the transition state in the aqueous oxidation of the Si-B bond of Si(OH)3-BH3⁻ (a cluster model of boron-doped silicon) by HO2⁻, 3 further explicit waters, etchant at 1 mol/L, one-step oxidation; at this point: Si-O forms, B-O forms, Si-B breaks, O-O breaks and H transfer
functional: B3LYP-D4/C-PCM
remark: continuum solvation is poor at so high a charge
Si(central)–B(leaving) bond length: 2.094 Å
absolute value of the imaginary frequency: 529 1/cm
bond-forming Si–O distance: 1.788 Å
angle between the forming bond and the leaving-group bond: 80 deg

third intermediate in the aqueous oxidation of the Si-B bond of SiH2(OH)-BH3⁻ (a cluster model of boron-doped silicon) by H2SO5, 3 further explicit waters, etchant at 1 mol/L, its parts already together, multistep oxidation; at this point: adduct
functional: B3LYP-D4/C-PCM
Si(central)–B(leaving) bond length: 2.202 Å

second transition state in the aqueous cleavage of the Si-B bond of SiF3-BH3⁻ (a cluster model of boron-doped silicon) by HF, 3 further explicit waters, etchant at 1 mol/L, associative path; at this point: H transfer
functional: B3LYP-D4/C-PCM
Si(central)–B(leaving) bond length: 1.998 Å
absolute value of the imaginary frequency: 546 1/cm

second intermediate in the aqueous cleavage of the Si-B bond of SiF3-BH3⁻ (a cluster model of boron-doped silicon) by HF2⁻, 3 further explicit waters, etchant at 1 mol/L, associative path; at this point: adduct
functional: B3LYP-D4/C-PCM
remark: continuum solvation is poor at so high a charge
Si(central)–B(leaving) bond length: 2.152 Å